1. GaB6As (C2), neutral As interstitial, 32-atom cell, from the pure elements: PBEsol+D3(BJ) (remark: doubtful: it includes the strain energy of another functional's geometry) formation enthalpy 1.37 eV